{"formula": "Rh₄NiIn₅(101) surface", "sg": "P4/mmm", "case": "film thickness 9.2 Å", "xc": "r2SCAN-L", "remark": "doubtful: it includes the strain energy of another functional's geometry", "specific surface energy [J m-2]": 1.66}
{"formula": "Sc2ZrZn", "sg": "P4/mmm", "xc": "r²SCAN", "electronic DOS in a window of about ±0.2 eV centered on the Fermi energy [states/eV per atom]": 0.986}
{"formula": "HfTa₂Si₂", "sg": "P4/mbm", "xc": "LDA", "electronic DOS in a window of about ±0.4 eV centered on the Fermi energy [states/eV per atom]": 0.307}
{"formula": "InSbSTe₂", "sg": "Pm", "xc": "r2SCAN+D3(BJ)", "calculated VBM–CBM gap [eV]": 0.38}
{"formula": "CaAu₁₀Ag₂", "sg": "P1̄", "case": "neutral V(Ag), relative to the pure elements, supercell of 26 atoms", "xc": "SOGGA11", "remark": "doubtful: it includes the strain energy of another functional's geometry", "formation energy [eV]": 0.70}
{"formula": "SO₃", "sg": "P2₁/c", "case": "Cu(S), 12.5% Cu substitution", "xc": "r²SCAN", "net magnetic moment of the simulation cell (spin only) [Bohr magnetons]": 3, "largest single-site spin moment (m_max) [Bohr magnetons]": 1.137}
{"formula": "TiSn3S6Se2", "sg": "P3m1", "case": "neutral S vacancy (site 4 of 6), 36-atom cell, from the pure elements", "xc": "PET-OMat-S+D3(BJ) (machine-learned potential)", "formation energy [eV]": 1.57}
{"formula": "PbSn2Se2Te", "sg": "P3m1", "case": "(11-20) surface, 6.5 Å film", "xc": "r²SCAN", "specific surface energy [J m-2]": 0.36}
{"formula": "Cd₅ZnSe₆", "sg": "P1", "case": "Au(Cd) (site 1 of 5), 1 in every 10 substituted", "xc": "r²SCAN", "lattice constant a [angstrom]": 4.204, "unit-cell parameter b [angstrom]": 6.993, "lattice constant c [angstrom]": 11.41, "average distance from the impurity site to the 4 nearest atoms [angstrom]": 2.594, "volume change per atom [%]": -1.058}
{"formula": "Co3Ni3In2", "sg": "Amm2", "xc": "GGA-PBEsol", "electronic DOS in a window of about ±0.4 eV centered on the Fermi energy [states/eV per atom]": 1.269, "spin polarization near E_F [%]": -59.30, "largest single-site spin moment (m_max) [Bohr magnetons]": 1.401}
{"formula": "Cu4Ni2InSn", "sg": "Imma", "xc": "r²SCAN", "ρ_calc [g/cm^3]": 9.352, "mean NN distance [angstrom]": 2.586, "lattice constant a [angstrom]": 5.588, "unit-cell parameter b [angstrom]": 5.594, "lattice constant c [angstrom]": 13.75, "avg. distance from Sn to its 12 NNs [angstrom]": 2.671}
{"formula": "Ti3Mo2", "sg": "R-3m", "case": "(0001) surface, 18.3 Å film", "xc": "r²SCAN", "vacuum work function [eV]": 3.70}